First-principles data

- AlB2P2As in #156: MACE-MPA-0 (machine-learned potential) heat of formation -0.12 eV per atom
- BaPbTi2O6 in #25, ε_biax = +3% in the (100) plane: AM05 (remark: doubtful: it relaxed to a cell whose proportions differ from the given one's by over 8%) average electron effective mass 0.78 m_e
- Be3MgO4 in #6: MACE-MPA-0 (machine-learned potential) Voigt–Reuss–Hill shear modulus 89.92 GPa, Hill-averaged Young's modulus 229.9 GPa, Poisson's ratio (Voigt–Reuss–Hill average) 0.279, longitudinal wave velocity of the polycrystalline aggregate 10.07 km/s, transverse elastic wave velocity in the polycrystal 5.580 km/s, Debye temperature from elastic constants 914.4 K
- Hf2ZrSe6, atomically thin sheet, in-plane εxx = εyy = +1.5%: DFT-PBE E_vac − E_CBM 5.00 eV